Computed values

* pristine Cu(111) against a methylated amorphous SiO2 model of SiOCH bearing 2.8 Si-CH3 and 1.4 OH groups per nm², initial uptake of bis(cyclopentadienyl)cobalt after the inhibitor acetylacetone (enol) (100 Pa; a full layer wherever it stays), precursor at 10 Pa: transition-state theory on r2SCAN+rVV10 (no better than guessing on published processes) (remark: this method missed its lab check on sticking probabilities; first steps on ideal surfaces, not a film's selectivity; one patch of a glass that a learned potential made; the slab may have a lower form; this approach missed its lab check on selectivity; uptake on Cu(111) is rough) log10 of the uptake rate ratio of Cu(111) to SiOCH at 150 °C -1.0